Simulation summary

r²SCAN predicts that Cr2PuO7 [Cmc21] has an atomic volume of 11.7 Å^3/atom.

HSE gives NiBrCl2 [P2/m] a calculated electronic band gap of 1.51 eV.

r²SCAN gives orthorhombic Rh2Te [Pnma] a heat of formation of -0.18 eV atom⁻¹.

optB86b-vdW gives monoclinic PbSn2IF5 [Cm] a calculated offset of the lowest direct gap above the band gap Eg in a free-standing single layer of 0.34 eV, a depth of the highest occupied state below the vacuum level in an isolated layer of 6.08 eV, a work function difference ΔΦ between the two faces of a free-standing layer of 1.38 eV, a calculated ΔEg (free-standing 1L − bulk) of 0.18 eV and a net magnetic moment per unit area of a freestanding monolayer of 0 μB per nm².

HSE predicts that trigonal HgP2 [P-3m1] has a calculated direct gap Eg^dir of 0.53 eV.

r²SCAN gives hexagonal Gd3Rh2IrSn3 [P-62m] a shear modulus of 37 GPa and a modulus of elasticity of 102 GPa.

r2SCAN+U+rVV10 gives monoclinic Co3Te2O10 [C2/m] a heat of formation of -1.17 eV atom⁻¹.

r2SCAN+rVV10 predicts that orthorhombic LiBeN [Pnma] has a theoretical density of 1.92 g/cm^3 and a cohesive energy of 4.39 eV atom⁻¹.

r²SCAN gives tetragonal CrIrSbO6 [P-421m] a max. AM spin splitting of 0.23 eV, an avg. altermagnetic splitting ΔE_avg of 0.048 eV and an energy gain of the most stable altermagnetic configuration over the lowest non-altermagnetic one of 3.7 meV per magnetic atom.

r2SCAN+rVV10 gives rhombohedral iron(II) titanate [R3c] a total magnetic moment per atom of 0.00 μ_B/atom.

r2SCAN+U predicts that Li5Al3Mo2O10 [Pc] has an atomic volume of 10.1 Å^3/atom.

PBEsol+DMFT at 1200 K gives tetragonal CrRuSbO6 [P42nm] (double counting: following, kelvin: 1200) a magnetic-ion character at the poorer band edge in DMFT, set to 0 if gapless or if a wide band determines the gap of 77 %.